| Crystal | Symmetry | Theory | Result |
|---|---|---|---|
| ScOsO4 | P21/c | HSE06 hybrid DFT | computed band gap 2.11 eV |
| rhombohedral NiAuF6 | R-3 | r2SCAN+U | mean electron effective mass 3.30 m_e |
| monoclinic Y3Ga4Si2 | C2/m | r2SCAN meta-GGA | permittivity at 633 nm (ε1) 4.8; permittivity at 633 nm (ε2) 32 |
| rhombohedral EuAl2As2O7 | R32 | r2SCAN meta-GGA | electron mass (in the ab plane) 0.97 m_e; electron mass (along c) 9.7 m_e |
| monoclinic Zn2CoTeO6 | C2/c | HSE06 hybrid DFT | computed band gap 2.31 eV |
| tetragonal VFeAl | I4mm | r2SCAN meta-GGA | nearest neighbours (V–Fe) 2.43 Å; nearest neighbours (Fe–Al) 2.58 Å |
| Sc3Zn3Al | Imm2 | r2SCAN meta-GGA | field gradient Vzz (Al) 2.41 ×10²¹ V/m²; field gradient's asymmetry (Al) 0.20; quadrupole coupling size (Al) 8.54 MHz; highest NQR line (Al) 2.54 MHz |
| trigonal BaIrTeO6 | P312 | r2SCAN meta-GGA | bulk over shear modulus 2.61; longitudinal sound speed 4.78 km/s; transverse sound speed 2.41 km/s; mean sound speed 2.70 km/s; Debye temperature 322 K; minimum lattice thermal conductivity 0.86 W/(m K) |